crystal; space group; system; functional; remark; result
InNbO4; P2/c; Hg substituting for In, 1 in 4; HSE06; -; "theoretical largest energy gap near the Fermi level 3.150 eV; theoretical occupied-unoccupied gap 0.370 eV; total spin magnetic moment of the cell 1 μ_B; highest spin magnetic moment among all atomic sites 0.206 μ_B"
La4Y4Sc; I4/mmm; -; HSE06; doubtful: it includes the strain energy of another functional's geometry; enthalpy of formation 0.06 eV/atom
La6In2N; Fm-3m, #225; -; SCAN+rVV10; -; N(E) within ~0.4 eV of EF 0.906 states/eV per atom
HfGe4SiN8; R3m, #160; C-on-N substitution (CN) (next to 1 Si), 1 in every 32 substituted; MACE-MPA-0 (machine-learned potential); -; ΔE_sub 2.29 eV
Pb3CdSSe3; P1; neutral Se-on-S antisite, 32-atom cell, from the pure elements; LDA; doubtful: it includes the strain energy of another functional's geometry; formation energy E_f 0.05 eV
Ti3TaAl2N2; P3m1; S substituting for N (next to 3 Ta and 3 Ti), 1 in 8; PBEsol; -; ΔE_sub 3.03 eV
(110) CsBr2 surface; I4/mmm, #139; t_film = 13.8 Å; HSE06; -; theoretical minimum direct band gap 3.206 eV
Mg2YAu; Cmcm; (110) surface, 12.1 Å film; BEEF-vdW; -; N(E) within ~0.2 eV of EF 0.701 states/eV per atom
MoPd2; R-3m; (11-20) surface, 11.0 Å film; MACE-MPA-0 (machine-learned potential); -; surface formation energy 1.80 J/m^2
(100) IrPt surface; P4/nmm, #129; t_film = 8.2 Å; HISS+SOC; -; N(E) within ~0.2 eV of EF 0.728 states/eV per atom
ScSeS; P-1, #2; -; HISS; doubtful; hole effective mass (harmonic mean over directions) 0.645 mₑ
(110) Y4AlSe2 surface; Cmcm, #63; t_film = 7.6 Å; r²SCAN+SOC; -; workfunction 3.18 eV